DFT results

ThCr2Si2-type SrRh₂As₂, +3.6% uniaxial deformation along [001], cell otherwise fixed | HSE06 hybrid DFT | lowest optical phonon at the zone centre (negative if imaginary): 85.43 cm⁻¹